Calculated properties

At the r2SCAN meta-GGA level, an O atom (bonded to 2 In and 1 Ga; 3.02 Å from the defect) at an O vacancy holding one H (charge -1; as H on metal; the missing O was bonded to 1 In, 1 Ga and 1 Zn; nearest metals In at 1.8 Å, Zn at 2.1 Å, Ga at 2.3 Å, In at 3.2 Å and In at 3.3 Å) in amorphous In-Ga-Zn oxide (In:Ga:Zn = 2:3:1) (remark: such values missed their lab check; a learned potential made the glass; it may ionize in a larger cell; metals trap two of the electrons, and in HSE06 such forms are almost never as stable as charge +1; includes a lasting rearrangement of the glass) shows a ¹⁷O quadrupole coupling constant (C_Q) of 3.50 MHz and a η_Q of 0.56. According to r2SCAN meta-GGA, an O atom (bonded to 3 In; 3.42 Å from the defect) at interstitial H (charge -1; as a hydroxyl; nearest metals Zn at 2.5 Å, Zn at 2.6 Å, In at 2.7 Å, In at 2.7 Å and In at 2.8 Å) in amorphous InZnO_x (In/Zn = 5/1) (remark: not checked against measurements; a learned potential made the glass; it may ionize in a larger cell; metals trap two of the electrons, and in HSE06 such forms are almost never as stable as charge +1; without the cell's charged background, about 0.2 eV higher per unit of positive charge; with the core hole its sign may differ) has an O 1s XPS binding energy shift (initial-state approximation) referenced to the mean of all O sites in the defect-free film of -0.46 eV and an initial-state O 1s core-level binding energy shift relative to the same atom in the defect-free structure of 0.03 eV. According to PBEsol on r²SCAN geometries, vanadium on the tantalum site in TaN (P-62m) (lowest of the nonequivalent sites, elemental-reference or zero-vacancy-energy bounds for the rich limits, equilibrium with other compounds disregarded) (remark: not checked against measurements; may not be converged with the cell's size) has a solution energy of V under Ta-rich conditions, relative to bulk V of 0.41 eV and a solution energy of V under N-rich conditions, relative to bulk V of -2.28 eV. According to PW6B95-D3(BJ) on a saddle from the learned potential OrbMol-v2, Pt(CH3)2(cod)(g) + AlH(CH3)2(g) → PtH(CH3)(cod)(g) + Al(CH3)3(g) (cod: 1,5-cyclooctadiene) (remark: not checked against measurements; DFT didn't confirm this saddle) has an electronic energy of the transition structure in step 2 of the 2-step singlet mechanism referenced to the isolated reactants of -80.4 kJ/mol. At the r²SCAN+rVV10//rev-vdW-DF2 level, the elementary step NH3* → NH2* + H* on the Ru(10-15) surface precovered by 2.4 Me-amd nm⁻² (1.69 nm² cell, Me-amd: N,N'-dimethylacetamidinate) (remark: the same calculation in rev-vdW-DF2 missed its lab check on clean surfaces' barriers; any barrier to entering the layer is left out) shows a transition-state energy referenced to the vapour-phase reactant of 0.13 eV. At the rev-vdW-DF2 level, CHOH on (211)-oriented iridium with a preadsorbed MeCp density of 1.6 × 10¹⁴ cm⁻² (periodic surface cell of 1.82 square nanometres) shows a net atoms-in-molecules (AIM) charge of the adsorbate of -0.17 e, a change in work function due to adsorption of 0.05 eV and a highest harmonic vibrational frequency of the adsorbate of 3341 cm⁻¹. At the TASK level, an N vacancy near the interface of Al2SiO5 on GaN(0001) (0.8 Å into the GaN from interface 2, the N face, (000-1), of GaN against Al2SiO5, at a site bonded to 3 Ga + 1 Si) (remark: one site in one model; shallow levels aren't counted; includes a wider rearrangement of the stack) shows a stable charge state at the VBM of GaN of 3 e and a q(E_F = E_CBM), GaN of -1 e. At the HSE06-D3(BJ)//r²SCAN+rVV10 level, the reaction SiH2(g) → SiH2* (addition to dangling bonds; one Si atom bonds to the bare site) at a bare C atom on otherwise H-passivated C(111) diamond surface (neighbouring C atom carrying H, lateral cell area 0.88 nm²) (remark: not checked against measurements; a structure isn't fully relaxed) shows a reaction energy ΔE, separated reactants → product of -2.81 eV.